A (100) film of NiCu (about 8 Å thick ({111} on the underlying cubic axes)) was studied in DFT-PBEsol, where its magnetization M equals 0.13 Bohr magnetons per atom. The (010) surface of FeCoB2 (Amm2) (8.6 Å film) was studied in r²SCAN+rVV10, where its magnetization M equals 0.55 Bohr magnetons per atom. Within DFT-PBE, the (0001) facet of corundum-type vanadium trioxide (t$_{film}$ = 9.6 Å) is found to have a magnetization M of 0.61 Bohr magnetons per atom. An atomically thin sheet of VPBr (#156) (1 layer thick) was studied in DFT (LDA), where its magnetization M equals 0.33 Bohr magnetons per atom. The (001) surface of Co (Fm-3m) (8.7 Å film) was studied in DFT-PBEsol, where its magnetization M equals 1.75 Bohr magnetons per atom. LuCoMnSi$_2$ (#119) was studied in r²SCAN+rVV10, where its magnetization M equals 0.67 Bohr magnetons per atom. Sr$_2$WCrO$_6$ (#123) was studied in DFT-PBE, where its magnetization M equals 0.24 Bohr magnetons per atom. Within LAK, LiGdAg2 intermetallic (P4/mmm, tetragonal) is found to have a magnetization M of 2.07 Bohr magnetons per atom. The (010) facet of chromium difluoride (#14) (t$_{film}$ = 11.6 Å) was studied in DFT-PBEsol, where its magnetization M equals 1.33 Bohr magnetons per atom. The (11$\bar{2}$0) facet of CoPd (#187) (t$_{film}$ = 8.0 Å) was studied in DFT (r2SCAN), where its magnetization M equals 1.20 Bohr magnetons per atom. Within DFT (LDA), an atomically thin sheet of BiCrS$_2$Br$_2$ (#25) (1 layer thick) is found to have a magnetization M of 0.50 Bohr magnetons per atom. Within DFT (r2SCAN), the (110) surface of FePtNi2 (Pmmm) (8.5 Å film) is found to have a magnetization M of 1.25 Bohr magnetons per atom. Within DFT-PBE, the (100) facet of MnNbO$_4$ (#119) (t$_{film}$ = 3.9 Å) is found to have a magnetization M of 0.67 Bohr magnetons per atom. Within DFT-PBE, the (010) facet of PtNi$_2$ (#11) (t$_{film}$ = 4.0 Å) is found to have a magnetization M of 0.73 Bohr magnetons per atom. Within DFT-PBE, VMnB (Fmmm) is found to have a magnetization M of 0.10 Bohr magnetons per atom. The (100) facet of Co$_2$Cu (#139) (t$_{film}$ = 6.4 Å) was studied in PW91, where its magnetization M equals 1.15 Bohr magnetons per atom.